Simulation summary

Within DFT (PBEsol), cobalt aluminide (P2_13) (uniaxial ε_[001] = +1%, ε_⊥ = 0) is found to have a mean distance to the nearest neighbour of 2.367 Å, a shortest distance from Al to its first shell of neighbours of 2.367 Å and a longest distance from Al to its first shell of neighbours of 2.834 Å.
Within PBE+D3(BJ), TlGaSeTe (P-6m2) is found to have an energy of formation of -0.2 eV/atom.
ordered Ta0.5Nb0.5Al2 (P2) was studied in optB86b-vdW, where its density of states within about 0.4 eV of the Fermi level equals 0.740 states/eV per atom.
antifluorite potassium oxide (+1.6% strain applied along the [111] axis) was studied in DFT (PBEsol), where its lowest optical phonon at the zone centre (negative if imaginary) equals 154.9 cm⁻¹, its mean electronic relative permittivity equals 3.206, its long-wavelength refractive index (mean over directions) equals 1.791 and its birefringence (extraordinary less ordinary index) equals -0.005.
Within DFT (PBE), CoFe (C2/m) (remark: doubtful: it includes the strain energy of another functional's geometry) is found to have an energy of formation of 0.2 eV/atom.
HfCoNiSi2 (F222) (I-4m2 atomic arrangement) was studied in DFT (PBE), where its density of states within about 0.4 eV of the Fermi level equals 0.639 states/eV per atom, its spin polarisation near the Fermi level equals 1.32 % and its largest spin moment on one atom equals 0.244 μB.
Within DFT (PBE), GeSi2O6 (C2) (ε_biax = +0.5% in the (010) plane) is found to have a mean electron mass of 0.55 m_e.
Mn3Co6Ga2Sn (P-3m1) (-3.6% uniaxial strain along [0001]) was studied in RPBE, where its density of states within about 0.4 eV of the Fermi level equals 0.503 states/eV per atom and its largest spin moment on one atom equals 2.803 μB.
Cd2Ge2N3I3 (R3) was studied in hybrid DFT (HSE06), where its calculated band gap equals 0.0 eV.
Within DFT (LDA), GeAs2S2Te2 (Imm2) (at 1 GPa) is found to have a volume of 23 Å³/atom.
W6C5 (C2/m) was studied in DFT (PBEsol), where its volume equals 11 Å³/atom.
Sn2S3Se (Pm) (+2% biaxial strain in the (100) plane) was studied in PBE+D3(BJ), where its longest distance from Se to its first shell of neighbours equals 2.712 Å and its strain normal to the (100) plane equals -2.113 %.